Task: estimate the DFT-r2SCAN result for the (100) surface of AlAs$_{2}$Ga [No. 31] (4.0 Å slab).
Answer: specific surface energy 0.63 J/m2

Task: estimate the DFT-PBE result for the (010) surface of Li$_{2}$N$_{4}$SbTa [No. 12] (6.1 Å slab).
Answer: specific surface energy 1.49 J/m2

Q: What does PET-OMat-S (machine-learned potential) give for the (110) surface of NiPdSi$_{2}$ [No. 99] (6.8 Å slab)?
A: The specific surface energy is 0.76 J/m2.

Q: What does PET-OMAD-S (machine-learned potential) give for the (100) surface of PtNiSi2 [Pmn21] (7.0 Å film)?
A: The specific surface energy is 1.85 J/m2.

Q: What does PET-OMat-S (machine-learned potential) give for the (001) surface of pyrite-type CuSe$_{2}$ (12.1 Å slab)?
A: The specific surface energy is 0.15 J/m2.

Q: What does rev-vdW-DF2 give for the (100) surface of BaAl2Te4 [I422] (4.2 Å film) (remark: doubtful: it includes the strain energy of another functional's geometry)?
A: The specific surface energy is 0.30 J/m2.

Task: estimate the MACE-MPA-0 (machine-learned potential) result for the (110) surface of CuNiRu [No. 107] (3.7 Å slab).
Answer: specific surface energy 1.96 J/m2

Task: estimate the DFT-PBEsol result for the (101) surface of CoSn$_{2}$ [No. 140] (6.1 Å slab).
Answer: specific surface energy 0.95 J/m2